When tetragonal LaHgPO (space group No. 129) is calculated with DFT-PBEsol, the formation energy is -1.68 eV per atom. We ran SCAN on trigonal ordered PbGe0.5Si4.5 (space group No. 156) and found that its theoretical band gap is 0.00 eV. When Sr2ScSbO6 (space group C2/m) is calculated with DFT-PBEsol, the formation energy is -2.82 eV per atom. When MgTiTeO6 (space group P312) is calculated with DFT-r2SCAN, the bulk modulus is 130 GPa. When trigonal Ag2CuAl9 (space group No. 164) is calculated with DFT-HSE06 (remark: without LO-TO splitting), the highest zone-center phonon is 317 cm⁻¹. We ran HISS+SOC on PbSn3S4 (space group Cmmm) (remark: doubtful: the gap is so narrow that the bands may be crossed or inverted) and found that its theoretical band gap is 0.13 eV. We ran DFT-r2SCAN on orthorhombic PbCdSn2Se4 (space group No. 47) and found that its longest distance from Sn to its first shell of neighbours is 3.020 Å. When orthorhombic Al3N2P (space group No. 44) (+1.6% equibiaxial strain in (001)) is calculated with DFT (LDA), the volume is 13.0 Å³ per atom. We ran DFT-HSE06 on Li2ZnThTe4 (space group P2/m) (remark: without LO-TO splitting) and found that its highest zone-center phonon is 281 cm⁻¹. We ran DFT-PBEsol on K2PtSe2 (space group Immm) and found that its volume is 26.4 Å³ per atom. We ran DFT-r2SCAN on Ni2AgSn (space group Cmcm) and found that its volume is 14.5 Å³ per atom. When NaZn2AlSe3S (space group Cm) is calculated with DFT-HSE06 (remark: doubtful), the hole mass (harmonic mean over directions) is 0.504 m_e.